At the transition-state theory on RPBE//r2SCAN+rVV10 level, the reaction Y-O-H* + InMe3 → Y-O-InMe2* + CH4 (next cycle's ligand exchange; following O-H* + YCp3 → O-Y(C5H5)2* + CpH and then O-Y(C5H5)2* + H2O → O-Y(C5H5)(OH)* + CpH and then O-Y(C5H5)(OH)* + H2O → O-Y(OH)2* + CpH; the grafted Y is bonded to three O and one OH of the surface) on α-cristobalite SiO2(101) with a single-silanol density of 4.9 nm⁻² (1.63 nm² supercell) (remark: r2SCAN+rVV10 missed its lab check on barriers; a surface group had already gained or lost an atom, unlike in the equation; the reference surface relaxed to a lower form; the starting fragment isn't quite the equation's) shows a log10 of the pseudo-first-order rate constant (s⁻¹) for reaction of a free site with the gas at 1 Torr and 100 °C of -14.1, a log10 of the pseudo-first-order rate constant (s⁻¹) for reaction of a free site with the gas at 1 Torr and 200 °C of -11.2, a log10 of the pseudo-first-order rate constant (s⁻¹) for reaction of a free site with the gas at 1 Torr and 300 °C of -9.4 and a log10 of the pseudo-first-order rate constant (s⁻¹) for reaction of a free site with the gas at 1 Torr and 400 °C of -8.0.